Computed values

Compound	Space group	Method	Result
Nb10Ge7	P-31m	DFT-PBEsol	incompressibility 190 GPa
Sr4Al5Sn	Amm2, no. 38	DFT-HSE06	calculated energy gap 0.00 eV
Co7Si	Fm-3m, no. 225	SCAN	magnetic moment per atom 1.37 μ_B/atom
MgHgSn2O6	R3, no. 146	MACE-MPA-0 (machine-learned potential)	incompressibility 129 GPa